Simulation summary

DFT (r2SCAN) predicts that Ga₂In₂NSb₃ in P3m1 (remark: without LO-TO splitting) has a highest Γ-point phonon frequency of 508 cm⁻¹.